Computed values

With MACE-MPA-0 (machine-learned potential), we obtain for tetragonal MnFePt3Ni3 (space group P-4m2, #115) ((001) biaxial strain, ε = +3%) an energy relative to the unstrained cell of 19.00 meV/atom and a mean in-plane stress, positive in tension of 7.137 GPa.

With PET-OMat-S (machine-learned potential), we obtain for trigonal ScAlAs2 (space group P3m1, #156) a lowest optical phonon at the zone centre (negative if imaginary) of 45.71 cm⁻¹.